| Crystal | Space group | System | Theory | Result |
|---|---|---|---|---|
| CsRbVS3 | C2/m, monoclinic | T/K = 300 | r2SCAN+rVV10 | lattice thermal conductivity (k_L) 0.85 W m-1 K-1; phonon thermal conductivity of the isotopically pure crystal 0.85 W m-1 K-1; κ_ph with boundary scattering for 100 nm grains 0.70 W m-1 K-1; phonon thermal diffusivity D_ph 0.69 mm²/s; isochoric volumetric heat capacity 1.22 MJ/(m³ K); heat-capacity-weighted anharmonic phonon linewidth as a percentage of frequency 5.0 |
| Tl2SnO3 | Pnma, orthorhombic | T/K = 300 | r²SCAN | lattice thermal conductivity (k_L) 1.5 W m-1 K-1; phonon thermal conductivity of the isotopically pure crystal 1.5 W m-1 K-1; κ_ph with boundary scattering for 100 nm grains 1.3 W m-1 K-1; phonon thermal diffusivity D_ph 0.72 mm²/s; isochoric volumetric heat capacity 2.03 MJ/(m³ K); heat-capacity-weighted anharmonic phonon linewidth as a percentage of frequency 5.2 |
| Bi2Si3O9 | P6_3/m, hexagonal | T/K = 600 | r²SCAN | lattice thermal conductivity (k_L) 1.6 W m-1 K-1; phonon thermal conductivity of the isotopically pure crystal 1.6 W m-1 K-1; κ_ph with boundary scattering for 100 nm grains 1.3 W m-1 K-1; phonon thermal diffusivity D_ph 0.60 mm²/s; isochoric volumetric heat capacity 2.64 MJ/(m³ K); heat-capacity-weighted anharmonic phonon linewidth as a percentage of frequency 5.0 |
| yttrium oxide fluoride (YOF) | Pnma, orthorhombic | T/K = 300 | r²SCAN | lattice thermal conductivity (k_L) 8.1 W m-1 K-1; phonon thermal conductivity of the isotopically pure crystal 8.1 W m-1 K-1; κ_ph with boundary scattering for 100 nm grains 6.0 W m-1 K-1; phonon thermal diffusivity D_ph 3.3 mm²/s; isochoric volumetric heat capacity 2.50 MJ/(m³ K); heat-capacity-weighted anharmonic phonon linewidth as a percentage of frequency 2.2 |
| BaHfSi3O9 | P-6c2, hexagonal | T/K = 600 | r²SCAN | lattice thermal conductivity (k_L) 1.6 W m-1 K-1; phonon thermal conductivity of the isotopically pure crystal 1.6 W m-1 K-1; κ_ph with boundary scattering for 100 nm grains 1.4 W m-1 K-1; phonon thermal diffusivity D_ph 0.62 mm²/s; isochoric volumetric heat capacity 2.54 MJ/(m³ K); heat-capacity-weighted anharmonic phonon linewidth as a percentage of frequency 4.0 |
| MgSn2O5 | Cmcm | at 300 K | r²SCAN | lattice thermal conductivity (k_L) 11 W m-1 K-1; phonon thermal conductivity of the isotopically pure crystal 11 W m-1 K-1; κ_ph with boundary scattering for 100 nm grains 5.6 W m-1 K-1; phonon thermal diffusivity D_ph 4.7 mm²/s; isochoric volumetric heat capacity 2.39 MJ/(m³ K); heat-capacity-weighted anharmonic phonon linewidth as a percentage of frequency 2.3 |
| SiAsS | P-1, triclinic | T/K = 600 | r2SCAN+rVV10 | lattice thermal conductivity (k_L) 4.3 W m-1 K-1; phonon thermal conductivity of the isotopically pure crystal 4.3 W m-1 K-1; κ_ph with boundary scattering for 100 nm grains 3.0 W m-1 K-1; phonon thermal diffusivity D_ph 2.5 mm²/s; isochoric volumetric heat capacity 1.71 MJ/(m³ K); heat-capacity-weighted anharmonic phonon linewidth as a percentage of frequency 2.3 |
| HfZr2Pt4Sb4 | I-42m, tetragonal | T/K = 600 | r²SCAN | κ_lat (a axis) 4.0 W m-1 K-1; lattice thermal conductivity along the b axis 4.0 W m-1 K-1; κ_ph ∥ c 3.9 W m-1 K-1 |
| Ba3SrSb2O9 | P-1, triclinic | T/K = 300 | r²SCAN | lattice thermal conductivity (k_L) 0.78 W m-1 K-1; phonon thermal conductivity of the isotopically pure crystal 0.78 W m-1 K-1; κ_ph with boundary scattering for 100 nm grains 0.76 W m-1 K-1; phonon thermal diffusivity D_ph 0.38 mm²/s; isochoric volumetric heat capacity 2.07 MJ/(m³ K); heat-capacity-weighted anharmonic phonon linewidth as a percentage of frequency 5.8 |
| lanthanum chromium oxide (LaCrO3) | Pnma, orthorhombic | T/K = 600 | r2SCAN+U | κ_lat (a axis) 3.5 W m-1 K-1; lattice thermal conductivity along the b axis 2.8 W m-1 K-1; κ_ph ∥ c 3.5 W m-1 K-1 |
| GaAl2N3 | Cc | at 300 K | r²SCAN | lattice thermal conductivity (k_L) 97 W m-1 K-1; phonon thermal conductivity of the isotopically pure crystal 100 W m-1 K-1; κ_ph with boundary scattering for 100 nm grains 27 W m-1 K-1; phonon thermal diffusivity D_ph 40 mm²/s; isochoric volumetric heat capacity 2.44 MJ/(m³ K); heat-capacity-weighted anharmonic phonon linewidth as a percentage of frequency 0.27 |
| NdBi2O4I | P4/mmm, tetragonal | T/K = 300 | r²SCAN | κ_lat (a axis) 7.2 W m-1 K-1; lattice thermal conductivity along the b axis 7.2 W m-1 K-1; κ_ph ∥ c 1.5 W m-1 K-1 |